Simulation summary

trigonal Nb2CuCS2(11-20) [P3m1, no. 156], 8.3-Å-thick slab / LDA / work function: 4.7 eV
Sr3Au2Ge2, (001) film, about 14 Å thick (on the ordered crystal's own axes) / rev-vdW-DF2 / density of states within about 0.2 eV of the Fermi level: 0.850 states/eV per atom
indium antimonide-IV [Cmcm, no. 63], Hf(In) center (site 1 of 2), substitution level 1/12 / OFR2 / density of states within about 0.4 eV of the Fermi level: 0.367 states/eV per atom
rhombohedral Ti4NbCN4 [R3m, no. 160], V(Ti)⁰ center (site 3 of 4), supercell of 40 atoms / r²SCAN / density of states within about 0.4 eV of the Fermi level: 0.351 states/eV per atom
monoclinic ThBrCl [P2_1/m, no. 11], atomically thin sheet, 1L / r2SCAN+D3(BJ) / density of states within about 0.2 eV of the Fermi level: 0.438 states/eV per atom
hexagonal LaPtAs [P6_3/mmc, no. 194], Ag(Pt) center, substitution level 1/8 / MS-PBEl / density of states within about 0.4 eV of the Fermi level: 0.445 states/eV per atom
tetragonal Cs4CaF5 [I4/m, no. 87] / PBEsol / volume: 28 Å³/atom
rhombohedral In4PAs3 [R-3m, no. 166] / HSE06 / density of states within about 0.4 eV of the Fermi level: 0.405 states/eV per atom
rhombohedral CuAl4(11-20) [R-3m, no. 166], 11.2-Å-thick slab / HISS (remark: doubtful: it includes the strain energy of another functional's geometry) / surface energy: 1.1 J/m2
hexagonal Hf2GaN [P6_3/mmc, no. 194] / r²SCAN / volume: 15 Å³/atom
hexagonal CaNi4Ga6 [P-6m2, no. 187] / optB88-vdW (remark: doubtful: it includes the strain energy of another functional's geometry) / energy of formation: -0.4 eV/atom
Ca4PdAg [P4/mcc] / HISS / density of states within about 0.4 eV of the Fermi level: 0.574 states/eV per atom
orthorhombic Mn5Ge [Cmmm, no. 65] / MACE-MPA-0 (machine-learned potential) (remark: doubtful: it relaxed to a cell whose proportions differ from the given one's by over 8%) / volume: 11 Å³/atom
tetragonal MnFe4PtNi4 [P4mm, no. 99] / SevenNet-l3i5 (machine-learned potential) (remark: doubtful: it relaxed to a cell whose proportions differ from the given one's by over 8%) / lowest optical phonon at the zone centre (negative if imaginary): 65.05 cm⁻¹
Rh4Pt5, (110) slab, ≈12-Å-thick layer, film plane {100} in the underlying cubic frame, outermost Pt exchanged for Ir / MS1 / work function: 5.5 eV
monoclinic tungsten diphosphide, Cl(P) center (6-fold site), substitution level 1/24 / HSE06 / density of states within about 0.4 eV of the Fermi level: 0.222 states/eV per atom
tetragonal Pt3AuZn4 [P4/mmm, no. 123] / SevenNet-l3i5 (machine-learned potential) / lowest optical phonon at the zone centre (negative if imaginary): 30.47 cm⁻¹
tetragonal VMo4Si10 [I4/mmm, no. 139], Sb(Si) center (site 5 of 5), x_Sb = 5% / optB88-vdW / density of states within about 0.4 eV of the Fermi level: 0.187 states/eV per atom
monoclinic Ti3Te4(110) [C2/m, no. 12], 3.6-Å-thick slab / PBEsol / surface energy: 0.8 J/m2
UCu2As2 [P-3m1], (11-20) surface, 4.0 Å film / HSE06 (remark: doubtful) / computed band gap: 0.7 eV
tetragonal Pd5Ag4 [I4/mmm, no. 139] / PET-MAD-S 1.6 (machine-learned potential) / volume: 16 Å³/atom
tetragonal Fe8Ga(110) [I4/mmm, no. 139], 11.9-Å-thick slab / r²SCAN / surface energy: 2.7 J/m2
orthorhombic WMoIrAg [Pmm2, no. 25] / r2SCAN+SOC / computed band gap: 0.0 eV
hexagonal ZrTa2AlC2 [P6_3/mmc, no. 194], H(i)⁰ center, supercell size: 48 atoms, reference: pure elements / r2SCAN+D3(BJ)-ATM / defect formation energy: 0.2 eV